Within r2SCAN meta-GGA, PdAs3 (Im-3) is found to have a plasma frequency of 3.18 eV, a rms Fermi velocity of 3.72 ×10⁵ m/s and a resistivity times mean free path of 19.9 ×10⁻¹⁶ Ω m².
Within r2SCAN meta-GGA, La2Pt6Ge (C2/m) is found to have a mean Bader basin volume (La) of 19.1 Å³, a mean Bader basin volume (Pt) of 20.1 Å³ and a mean Bader basin volume (Ge) of 13.2 Å³.
Within r2SCAN meta-GGA, FeRh5Zn2 (I4/mmm) is found to have a mean Bader charge (Fe) of 0.80 e, a mean Bader charge (Rh) of -0.32 e and a mean Bader charge (Zn) of 0.40 e.
Within r²SCAN+U+rVV10, CsMn2Br6 (C2/m) is found to have an effective density of valence states at 300 K of 4.7e+20 per cm³, a distance to the next valence band of its spin of 0.00 eV and a distance to the valence top of the other spin of 0.62 eV.
Within r2SCAN meta-GGA, BaLaRh2In4 (Amm2) is found to have a shear modulus of 26.2 GPa, a Young's modulus of 69.1 GPa, a Poisson ratio of 0.32, a density of 8.04 g/cm³, a hydrostatic bulk modulus of 61.1 GPa and a universal anisotropy index of 1.8.
KMnPO4·H2O (Pmn21) was studied in r²SCAN+U (remark: elastically unstable), where its elastic constant (C44) equals 24.3 GPa, its elastic constant (C55) equals -18.9 GPa and its elastic constant (C66) equals 10.1 GPa.
Ca3Pt3Al8 (C2/m) was studied in r2SCAN meta-GGA, where its reflectance (450 nm) equals 51 %, its reflectance (550 nm) equals 58 %, its reflectance (633 nm) equals 59 % and its reflectance (650 nm) equals 59 %.
Within r²SCAN shifted to the HSE06 gap, La3AlO6 (Cmc21) is found to have a refractive index at long wavelengths of 1.91, an electronic permittivity of 3.65, a refractive index at 589 nm of 1.94, a birefringence at long wavelengths of 0.014, a birefringence at 589 nm of 0.015 and a Abbe number of 44.
Within r2SCAN meta-GGA, Hf6Co5Rh (C2/m) is found to have a formation energy of -0.4 eV per atom.
Within r2SCAN meta-GGA, Ti2Ni9Cu (P4/mmm) is found to have a site moments (Ti) of -0.09 μB and a site moments (Cu) of 0.06 μB.
Within r2SCAN meta-GGA, CaIrZn3 (Cmcm) is found to have a states at the Fermi level per eV per atom of its element (Ca 3d) of 0.43, a states at the Fermi level per eV per atom of its element (Ir 5d) of 0.90 and a states at the Fermi level per eV per atom of its element (Zn 3d) of 0.013.
Within r²SCAN shifted to the HSE06 gap, Rb2Li14Pb3O14 (Immm) is found to have a refractive index at long wavelengths of 1.85, an electronic permittivity of 3.43, a refractive index at 589 nm of 1.90, a birefringence at long wavelengths of 0.035, a birefringence at 589 nm of 0.041 and a Abbe number of 21.
Within r2SCAN meta-GGA, NaAc2TaO6 (P21/c) is found to have a mean Bader charge (Na) of 0.87 e, a mean Bader charge (Ac) of 2.29 e, a mean Bader charge (Ta) of 2.96 e and a mean Bader charge (O) of -1.40 e.
Cu4ZnIn (F-43m) was studied in r2SCAN meta-GGA, where its nearest neighbours (Cu–Cu) equals 2.43 Å, its nearest neighbours (Cu–In) equals 2.86 Å and its nearest neighbours (Cu–Zn) equals 2.86 Å.
Li2U3V2O15 (I41/amd) was studied in r²SCAN shifted to the HSE06 gap, where its refractive index at 589 nm (across c) equals 1.96 and its refractive index at 589 nm (along c) equals 2.06.
PtIrTe6 (R-3) was studied in r²SCAN+rVV10, where its states at the Fermi level equals 0.35 per eV per atom.